Calculated properties

Crystal  Symmetry  Case  Theory  Remark  Theoretical smallest direct gap [eV]  experiment
tetragonal SrC2  I4/mmm, no. 139  -  PBE  -  2.479  -
vacancy-ordered double perovskite Cs2ZrI6  -  (111) surface plane, 20.0 Å film  HSE06@PBE  -  3.122  -
WSeTe  R3m  -  r2SCAN+D3(BJ)  -  1.488  -
InSbSeTe2  R3m, no. 160  -  r2SCAN+D3(BJ)  -  1.008  -
ordered Sn0.5Ge0.5  P21/m, no. 11  (010) surface plane, 8.8 Å film, hydrogen-capped  PBE  -  0.544  -
CuPt-ordered In0.5Ga0.5Sb  -  (11-20) surface plane, 4.4 Å film  LDA  -  1.258  bulk In0.5Ga0.5Sb (alloy, F-43m): band gap 0.43 eV
MgBe3O4  Cm, no. 8  (010) surface plane, 4.3 Å film  PW91  -  3.601  -
Bi2Sb4Se6Te3  C2/m, no. 12  -  LDA  doubtful: the gap is so narrow that the bands may be crossed or inverted  0.083  -
Ge3SSeTe  P3m1, no. 156  (11-20) surface plane, 4.0 Å film  AM05  -  1.177  -
ordered Sn0.5Ge0.5Se  R3m, no. 160  (11-20) surface plane, 4.1 Å film  HSE06@PBE  -  1.966  -
CsLaCdN2  Cmc21, no. 36  (100) surface plane, 3.7 Å film  PBEsol  -  0.664  -
ZnO  -  film with its surfaces parallel to the (100) planes, about 11 Å thick  LDA  -  1.011  -